Computed values

HSE06 run on t-O2Zr, uniaxial [100] strain of +1% finished: calculated bandgap = 5.66 eV; vs lab value: unstrained O2Zr (tetragonal, P42/nmc): band gap = 5.8 eV
r2SCAN+SOC run on tetragonal FeNiS2 in P-4m2 finished: calculated bandgap = 0.00 eV
revM11 run on rhombohedral Au3Bi2CsNa2 in R-3m (remark: doubtful) finished: calculated bandgap = 4.16 eV
rev-vdW-DF2 run on rhombohedral CF2Sc2 in R-3m finished: calculated bandgap = 0.94 eV
HSE06 run on tetragonal RuSi2 in I4/mcm finished: calculated bandgap = 0.00 eV
HSE03 run on spinel CdIn2O4, (110) plane strained biaxially by +1% finished: calculated bandgap = 2.21 eV
HSE06 run on orthorhombic CNRuTi3 in Imm2 finished: calculated bandgap = 0.00 eV
HISS run on orthorhombic C2NV3 in Immm, +1.5% (001) biaxial strain, out-of-plane dimension fixed finished: calculated bandgap = 0.00 eV
HSE06+D3(BJ) run on trigonal Hf2SSe5Ti in P3m1 finished: calculated bandgap = 0.45 eV
HSE06 run on ZnCuSn2P3Sb in P1 finished: calculated bandgap = 0.00 eV
r²SCAN run on MgHfZrZn in P4mm finished: calculated bandgap = 0.00 eV
r²SCAN run on monoclinic As2GeSb in Cm finished: calculated bandgap = 0.00 eV
DD-PBE0 run on tetragonal Cl4Cs2F2Ge in I4/mmm, +3% (001) biaxial strain, out-of-plane dimension fixed finished: calculated bandgap = 7.05 eV
r²SCAN run on Ga2NAs in P-4m2 finished: calculated bandgap = 0.00 eV
rev-vdW-DF2+U run on cubic N4V2Zn in Fd-3m finished: calculated bandgap = 0.00 eV
HSE06 run on CaS3 in Aea2 finished: calculated bandgap = 1.91 eV
RS-DDH run on GdGa3O6 in R3, +2.4% uniaxial strain along [0001], other dimensions held finished: calculated bandgap = 4.71 eV
HSE06 run on rhombohedral Hg2Mg3Te5 in R3m finished: calculated bandgap = 1.18 eV
r²SCAN run on rhombohedral NbTa2V3 in R-3m finished: calculated bandgap = 0.00 eV
MN12-SX run on trigonal CdSe2TeZn2 in P3m1 finished: calculated bandgap = 0.71 eV
HSE06 run on Ru2Ni3Ag in P4/mmm finished: calculated bandgap = 0.00 eV
PBEsol run on trigonal As4B3Ga in P3m1 finished: calculated bandgap = 0.00 eV
PBEsol run on cubic AlIrTiZn in F-43m, uniaxial [111] strain of -1% finished: calculated bandgap = 0.30 eV
revTPSS run on tetragonal C2Fe2La in I4/mmm, +4.5% (001) biaxial strain, out-of-plane dimension fixed finished: calculated bandgap = 0.00 eV